crystal	symmetry	case	method	result
CdZn4S4Se	R3m	+0.75% biaxial strain in the (0001) plane	GGA-PBEsol	a-axis length 3.916 Å; cell length c 47.71 Å; density ρ 4.570 g cm⁻³; average nearest-neighbor distance ⟨d_NN⟩ 2.354 Å; minimum first-shell distance around S 2.314 Å; distance from sulfur to the furthest atom in its first coordination sphere 2.516 Å
HgZnTe2	R3m	-	LDA	a-axis length 4.403 Å; cell length c 21.64 Å; density ρ 7.146 g cm⁻³; average nearest-neighbor distance ⟨d_NN⟩ 2.654 Å